Relaxed structures from a DFT study of the aqueous cleavage of the Hf-O bond of Hf(OH)F2-OHf(OH)3 (a cluster model of HfO2) by HF with H3O⁺; 3 further explicit waters, its parts already together

They can include metastable forms and fragments. Learned potentials proposed many of the starting structures.

The reactants' complex (3 F, 14 H, 2 Hf and 9 O atoms, charge +1, singlet), relaxed in B3LYP-D4 in a continuum of water:
28
pbc="F F F"
O -0.912 -1.354 1.907
Hf 0.408 0.382 1.506
O -1.209 1.476 0.983
O 2.127 -1.046 1.992
O 0.636 -0.64 -0.373
Hf -0.821 -1.149 -1.871
O -1.94 0.722 -1.364
F 0.278 -2.685 -2.464
F -2.041 -1.29 -3.428
F 1.645 2.066 -1.809
O 0.441 0.277 -3.031
O 1.789 1.741 0.568
O 0.661 0.978 3.342
O -1.891 -2.051 -0.397
H -1.587 -1.265 2.599
H -1.727 1.095 -0.441
H 2.271 -1.867 1.493
H -1.871 1.46 -1.991
H -1.893 1.8 1.586
H 2.382 -1.222 2.912
H 0.94 1.033 -2.538
H 0.13 0.629 -3.879
H 2.036 2.569 1.007
H 1.737 1.903 -0.491
H 1.085 1.025 4.206
H 1.555 -0.739 -0.67
H -2.854 -2.157 -0.418
H -1.375 -1.691 1.064

The products' complex (3 F, 14 H, 2 Hf and 9 O atoms, charge +1, singlet), relaxed in B3LYP-D4 in a continuum of water:
28
pbc="F F F"
O 0.511 1.893 0.467
Hf 1.874 1.027 -0.787
O 3.1 -0.572 -1.897
O 1.625 -0.809 0.515
O 0.209 -0.004 -1.865
Hf -2.346 -1.116 1.01
O -1.62 -1.515 -0.839
F -4.208 -0.551 0.605
F -0.555 -1.11 1.962
F -2.769 -3.012 1.389
O -3.021 -0.606 3.155
O 1.865 2.294 -2.336
O 3.533 1.626 0.04
O -1.861 1.015 0.701
H 0.782 2.376 1.261
H 2.694 -1.005 -2.666
H 1.875 -1.684 0.181
H -1.615 -2.393 -1.247
H 4.011 -0.349 -2.154
H 0.816 -0.928 1.074
H -2.507 -0.882 3.932
H -3.958 -0.662 3.407
H 1.198 2.358 -3.033
H -0.164 0.394 -2.666
H 4.407 1.814 0.393
H -0.502 -0.609 -1.46
H -2.468 1.621 0.249
H -0.904 1.388 0.609

An intermediate (3 F, 14 H, 2 Hf and 9 O atoms, charge +1, singlet), relaxed in B3LYP-D4 in a continuum of water:
28
pbc="F F F"
O -0.125 -0.274 -2.471
Hf -1.368 -0.414 -0.586
O -2.972 -0.736 -1.681
O -2.035 -0.582 1.337
O 0.63 -0.622 0.217
Hf 1.688 0.432 1.762
O -0.143 0.036 2.946
F 2.554 -1.194 2.468
F 2.389 1.613 3.192
F 3.104 0.839 0.413
O 2.19 0.989 -2.237
O -1.356 1.634 -0.515
O -1.034 -2.674 -0.812
O 0.559 2.203 1.07
H -0.559 0.021 -3.286
H -3.411 -1.326 -2.304
H -0.227 2.063 0.422
H -0.965 -0.23 2.391
H 0.763 0.195 -2.413
H -2.954 -0.45 1.611
H 2.553 0.923 -1.329
H 2.891 0.657 -2.818
H -0.089 -0.563 3.709
H -1.342 2.155 -1.331
H -0.467 -3.142 -0.177
H -1.8 -3.247 -0.978
H 1.211 -1.209 -0.294
H 0.314 2.904 1.694

An intermediate (3 F, 14 H, 2 Hf and 9 O atoms, charge +1, singlet), relaxed in B3LYP-D4 in a continuum of water:
28
pbc="F F F"
O -2.455 2.127 -1.55
Hf -1.276 0.247 -0.978
O 0.109 0.428 -2.488
O -0.053 1.934 -0.03
O -0.266 -1.132 0.012
Hf 1.577 -1.344 0.65
O 2.146 -0.823 -1.451
F 1.114 -1.644 2.584
F 1.903 -3.281 0.313
F 1.933 0.621 1.099
O -1.29 -0.37 3.175
O -2.666 -0.787 -1.926
O -2.432 0.482 0.947
O 3.853 -1.386 0.965
H -3.402 2.048 -1.753
H -0.125 0.161 -3.388
H 4.409 -0.589 0.966
H 1.431 -0.313 -1.963
H -2.342 2.97 -1.08
H 0.264 2.637 -0.619
H -0.456 -0.858 3.007
H -1.854 -0.992 3.661
H 3.01 -0.434 -1.66
H -3.398 -0.632 -2.534
H -2.008 0.157 1.8
H -2.883 1.318 1.146
H 0.746 1.576 0.437
H 4.413 -2.119 0.66

An intermediate (3 F, 14 H, 2 Hf and 9 O atoms, charge +1, singlet), relaxed in B3LYP-D4 in a continuum of water:
28
pbc="F F F"
O -0.184 -3.38 -1.682
Hf -0.118 -1.487 -1.163
O -2.087 -1.153 -0.721
O 2.143 -1.508 -0.983
O 0.284 0.966 -0.266
Hf -1.041 2.073 1.361
O -0.829 0.242 2.287
F -1.149 3.458 -0.085
F 0.627 2.854 2.092
F -2.269 2.922 2.634
O -2.701 1.126 0.227
O -0.04 -0.517 -2.874
O 0.176 -1.694 1.014
O 2.805 0.623 0.504
H -0.202 -3.799 -2.553
H -2.614 -1.827 -0.266
H 2.555 -0.777 -0.453
H -1.416 -0.041 3.004
H 1.239 0.926 0.043
H 2.653 -1.587 -1.806
H -2.498 0.2 -0.175
H -3.165 1.643 -0.45
H 3.476 1.267 0.223
H 0.282 0.314 -3.246
H -0.228 -0.931 1.59
H 1.053 -1.9 1.372
H 0.302 1.492 -1.085
H 2.944 0.494 1.457

The products' complex (3 F, 14 H, 2 Hf and 9 O atoms, charge +1, singlet), relaxed in B3LYP-D4 in a continuum of water:
28
pbc="F F F"
O 1.243 -1.337 -0.663
Hf 1.505 0.247 0.612
O 3.055 1.094 -0.861
O 1.81 2.201 1.809
O 0.025 -0.418 1.854
Hf -2.939 -1.098 -1.02
O -1.605 0.472 -1.757
F -3.297 -1.443 -2.931
F -3.808 -2.754 -0.378
F -4.517 0.058 -0.746
O -1.094 -2.282 -0.892
O 3.117 -0.319 1.651
O 0.239 1.524 -0.416
O -2.339 -0.37 0.961
H 1.806 -1.502 -1.433
H 2.835 1.817 -1.471
H 1.08 2.837 1.881
H -0.848 0.934 -1.203
H -1.38 -0.408 1.349
H 2.232 2.162 2.683
H -0.132 -1.902 -0.822
H -1.094 -3.165 -0.49
H -2.81 0.355 1.4
H 3.869 0.125 2.063
H -1.364 0.53 -2.695
H 0.253 2.49 -0.44
H 0.167 -1.036 2.585
H 3.992 1.189 -0.629
